reaction of adsorbed Al(CH3)3 with adsorbed RuCl4 to form adsorbed Al(CH3)3Cl and RuCl3 on Ru(0001) / rev-vdW-DF2 (remark: this method missed its lab check; only an estimate, as no saddle converged) / activation barrier from the separately adsorbed reactants: 0.18 eV